- NaCl-type SnAs, 2 GPa: PBE+D3(BJ) average volume per atom 22.8 Å³ per atom
- Mn-Fe-Pt-Ni compound MnFePtNi (space group P4mm, tetragonal): r2SCAN+rVV10 DOS within ~0.2 eV of E<sub>F</sub> 0.566 states/eV per atom, mean magnitude of the group velocity on the Fermi surface 4.867 10⁵ m/s, spin polarization P close to the Fermi level -47.52 %, maximum atom-resolved spin moment 3.741 Bohr magnetons